Ru (10-11) twin GB + 2 B was studied in PBE, where its grain boundary energy per unit area equals -1.11 J/m^2, its work of separation (WoS) equals 4.58 J/m^2 and its embrittling energy equals 0.740 eV per solute.
Within r2SCAN+rVV10, tetragonal La3O4I (P4/mmm) is found to have a V/N of 20.6 Å3/atom.
Si: silicon with 1 N and 1 H added, and 3 Si removed, in charge state −2, structure e98441 was studied in r2SCAN meta-GGA, where its relative energy (starting structure = 0) equals -0.84 eV.
Within GGA-PBE, the (1 1 1) facet of cubic Pa3Np (Pm-3m) is found to have a workfunction of 3.29 eV.
tetragonal Na7O2Cl3 (I4/mmm) was studied in r2SCAN meta-GGA, where its E_form equals -1.72 eV/atom.
Within r2SCAN meta-GGA, triclinic CuAl3Te5 (P1) is found to have a calculated density of 4.80 g/cm3, an energy relative to competing phases of 9 meV/atom and a cohesive energy E_c of 3.38 eV/atom.
Within RPBE, the (1 1 1) facet of tetragonal HfPd2Pt (P4/mmm) is found to have a RPBE-calculated carbon adsorption energy ΔE_C* of 3.51 eV.
The H_i defect in hexagonal Sr3Sb2O3 (P63) was studied in the study of a defect (r2SCAN, against HSE06's band edges), where its defect formation energy for a midgap Fermi level, minimized over the allowed atomic chemical potentials equals 1.61 eV.
Within HSE (32% exact exchange), C in Al16Ga32N48 at +0.1% strain is found to have an E − E(unstrained binaries) of 8 meV per cation.
The (001) surface of La2As (I4/mmm) was studied in GGA-PBE, where its workfunction equals 2.35 eV.
rhombohedral Rb4Bi5Te10 (R-3m) was studied in r2SCAN meta-GGA, where its calculated density equals 6.04 g/cm3, its energy relative to competing phases equals 42 meV/atom, its cohesive energy E_c equals 2.56 eV/atom and its total DOS at the Fermi energy equals 0.32 per eV per atom.
Within a learned potential, on slabs that it relaxed and DFT didn't, Tl2CuAlF6 (Fm-3m) is found to have an area-weighted surface energy of the Wulff shape (MLIP-relaxed slabs, no DFT relaxation) of 0.28 J/m^2, an area fraction of the dominant facet family in the Wulff shape (MLIP-relaxed slabs, no DFT relaxation) of 89 %, a flatness of the equilibrium crystal shape from slabs relaxed with a machine-learning potential rather than DFT of 1, an elongation of the Wulff construction from slabs optimized with a machine learning interatomic potential but not with DFT of 1 and a Wulff particle sphericity Ψ (surface slabs relaxed by a machine-learning force field, not DFT) of 0.89.
tetragonal ThW2O8 (thorium tungstate) (I-4) was studied in r2SCAN meta-GGA, where its maximum eigenvalue of the hole effective-mass tensor equals 7.53 m_0, its vertical energy spacing from the valence band edge to the next band below equals 0.22 eV, its smallest vertical gap to the next band up among states near the conduction band edge equals 0.38 eV and its smallest separation ΔE_min to the next band for near-edge hole states equals 0.00 eV.
The P_S defect in orthorhombic YAgS2 (Pnma) was studied in r2SCAN+rVV10, against HSE06's band edges, where its donor level below the CBM equals 2.81 eV, its energy of the defect's acceptor level (E_VBM = 0) equals 0.83 eV and its depth of the defect's deepest level from the nearer band edge equals 0.83 eV.
Within r2SCAN meta-GGA, orthorhombic Mg3PN (Pnma) is found to have a V/N of 14.4 Å3/atom.
monoclinic Rh2GaSi (P21/m) was studied in r2SCAN meta-GGA, where its E_form equals -0.72 eV/atom.
Within the DFT code (rVV10), Zn(pyz)2(NbOF5) under +1.5% strain is found to have a free diameter of the channel bottleneck of 3.56 angstrom, an E_b(CO2) of 54.2 kJ mol⁻¹, an E_b(C2H2) of 58.9 kJ mol⁻¹ and a binding energy E_bind for Xe of 45.1 kJ mol⁻¹.
Within r2SCAN meta-GGA, monoclinic Zn2HfTiN4 (Pm) is found to have an ε_∞ (r2SCAN) of 8.73.
The (1 0 1) facet of tetragonal PtCdSi (P4/nmm) was studied in PET-MAD, where its H2 dissociation TS energy from a machine-learning potential on structures it optimized equals 0.58 eV and its MLIP energy of adjacent coadsorbed H2 fragments (MLIP-relaxed structures) equals 0.03 eV.
The (1 1 2) facet of tetragonal ZrGa2 (I4/mmm) was studied in r2SCAN meta-GGA, where its workfunction equals 4.42 eV.
Within GGA-PBE, tetragonal Au2Be (I4/mcm) is found to have an E_form of -0.13 eV/atom.
Within r2SCAN meta-GGA, the H_i defect in hexagonal Ca6IrPt2 (P-62m) is found to have a binding energy of a single interstitial H atom of 0.70 eV, a partial atomic volume of a single added H atom of 3.3 Å^3 and a total magnetic moment of the cell with one extra H atom relative to the pristine cell of 0.00 μB.
orthorhombic KOH (potassium hydroxide) (Cmc21) was studied in r2SCAN+rVV10, where its computed min. direct gap equals 4.63 eV.
Within r2SCAN+rVV10, tetragonal ZnAu2I4 (I41/a) is found to have an E_form of -0.28 eV/atom.